We ran mBEEF on Sc6IrO12 (space group R-3) and found that its maximum spin magnetic moment on a single atom is 1.572 μB.

When the HfVO4(010) surface (space group P2/c) (t_film = 10.2 Å) is calculated with HSE06, the maximum spin magnetic moment on a single atom is 0.837 μB.

When Mn2CoO6 (space group C2/m) is calculated with r2SCAN (remark: not the ground state), the maximum spin magnetic moment on a single atom is 2.688 μB.

When K2NiBr5 (space group P4/mmm) is calculated with HSE06 (remark: doubtful), the maximum spin magnetic moment on a single atom is 1.280 μB.

We ran PBEsol on Lu substituting for Ba in Ba2LaRuO6 (space group P-1) (25% Lu) (remark: not the ground state; doubtful: differences from other cells or methods may come from unequal k-meshes, smearings or other settings) and found that its maximum spin magnetic moment on a single atom is 1.460 μB.

When the (110) surface of NiWO4 (space group P2/c) (3.5 Å film) is calculated with r2SCAN (remark: not the ground state; doubtful: this method may have relaxed the cell to another structure than the given one), the maximum spin magnetic moment on a single atom is 1.582 μB.

When Cd2MnHgTe4 (space group Pmm2) is calculated with Hartree-Fock, the maximum spin magnetic moment on a single atom is 4.847 μB.

We ran PBEsol on Y2MnZrS6 (space group R3) and found that its maximum spin magnetic moment on a single atom is 4.157 μB.

We ran HSE06 on the CrAlF6(11-20) surface (space group R-3) (t_film = 12.4 Å) and found that its maximum spin magnetic moment on a single atom is 2.577 μB.

We ran r2SCAN on an isolated sheet of TiMn2S6 (space group C2/m) (2L) and found that its maximum spin magnetic moment on a single atom is 3.065 μB.

When IrNiO4 (space group I41md) is calculated with HSE12, the maximum spin magnetic moment on a single atom is 1.240 μB.

We ran HISS on GdS2 (space group P21/c) and found that its maximum spin magnetic moment on a single atom is 7.014 μB.

We ran r2SCAN on Co replacing Cu in L12 Pd3Cu (sublattice concentration 1/8) and found that its maximum spin magnetic moment on a single atom is 2.229 μB.

We ran HSE06 on V substituting for Nb in Li2NbO3 (space group C2/m) (1 in 6) (remark: doubtful: two programs disagree under PBEsol) and found that its maximum spin magnetic moment on a single atom is 1.591 μB.

When the CsFeGaF6(11-20) surface (space group P312) (t_film = 8.1 Å) is calculated with HISS, the maximum spin magnetic moment on a single atom is 3.628 μB.

We ran MS-B86bl on DyAlO3 (space group Pnma) and found that its maximum spin magnetic moment on a single atom is 4.805 μB. Experiment gives DyAlO3 (Pnma) an ordered moment of 8.2 μB (for Dy, 1.5 K).